Calculated properties

r²SCAN+rVV10 gives CdMg2As2 in I-42d, No. 122 a mass density of 4.23 g/cm³, a ΔE vs. competing phases of 73 meV per atom and a cohesive energy per atom of 2.71 eV per atom.
optB86b-vdW predicts that tetragonal yttrium oxyfluoride has a magnetic moment per atom of 0.0 μ_B/atom.
r2SCAN gives sodium persulfate (Na2S2O8) in P-1, No. 2 a static εr of 5.
HSE06 gives AlBN2 in R-3m, No. 166 a calculated band-gap energy of 4.0 eV.